Computed values

When BaHfSe₃ (P6₃/mmc) is calculated with r2SCAN+U, the cell volume per atom is 29 Å3/atom.
When Re3B (Cmcm) is calculated with r2SCAN, the E_form is -0.2 eV/atom.